Simulation summary

| compound | space group | method | σ_abs/V for a small spherical nanoparticle in water at λ = 400–700 nm [μm²/μm³] | σ_abs/V for a small spherical nanoparticle in water at λ = 700–1350 nm [μm²/μm³] |
|---|---|---|---|---|
| Bi4Au3PdSr2 | P-4m2, tetragonal | r2SCAN+rVV10 | 17 | 6.6 |
| Y2MgPd3Ge4 | P-4m2 | DFT-r2SCAN | 19 | 7.2 |
| Ba2Pd4SbAs3 | P-4m2 | DFT-r2SCAN | 27 | 7.3 |
| IrW2V5 | I4/mmm, tetragonal | DFT-r2SCAN | 10 | 3.4 |
| Bi3Pt2Te | P-3m1, trigonal | r2SCAN+rVV10 | 15 | 4.0 |
| ordered CaGa0.5Al1.5 | R-3m, rhombohedral | DFT-r2SCAN | 18 | 4.8 |
| Cr4W2V3 | P-3m1, trigonal | DFT-r2SCAN | 9.2 | 3.9 |
| SnGa2Ag2 | C2/m, monoclinic | DFT-r2SCAN | 8.1 | 3.1 |
| PdRh6Hf5 | Immm, orthorhombic | DFT-r2SCAN | 13 | 5.6 |
| BiAg5Ba6 | Immm, orthorhombic | DFT-r2SCAN | 23 | 10 |
| Ni2Sc6Si | Immm, orthorhombic | DFT-r2SCAN | 17 | 5.5 |
| Mg5In2Ga5 | C2/m | DFT-r2SCAN | 5.4 | 1.7 |